Calculated properties

hafnium titanate (HfTiO4) (P2_1/m), +2.4% (010) biaxial strain, out-of-plane dimension fixed by DFT-PBE -> CBM effective mass 1.51 mₑ
InYN2 (I4/mmm) by DFT (r2SCAN) -> CBM effective mass 0.17 mₑ